DFT results

According to HISS, one F atom replacing one O atom in a-InGaZnO4 cooled at a rate of 3 K ps⁻¹ (mean over sites) (remark: a learned potential made the glass; not checked against measurements) has a reaction energy of filling the O vacancy (negative if favourable) (from ½F2, charge 0 when empty and +1 when filled, Fermi level at the conduction band minimum) of -4.44 eV and a reaction energy of filling the O vacancy (negative if favourable) (from ½F2, charge +2 when empty and +1 when filled, Fermi level at the conduction band minimum) of -5.37 eV.